{"compound": "AlMg₃O₂", "space_group": "P6₃/mmc", "system": "spin-orbit: if heavy", "method": "phonons alone in r2SCAN, at 300 K", "electron-phonon resistivity ρe-ph at room temperature [μΩ cm]": 8.81, "electronic mean free path ℓ at room temperature from r²SCAN, with any spin–orbit coupling correction included [nm]": 18.2}
{"compound": "Sc₅C₂S₃", "space_group": "R-3m", "system": "spin-orbit: if heavy", "method": "phonons alone in r2SCAN, at 300 K", "electron-phonon resistivity ρe-ph at room temperature [μΩ cm]": 26.39, "electronic mean free path ℓ at room temperature from r²SCAN, with any spin–orbit coupling correction included [nm]": 11.7}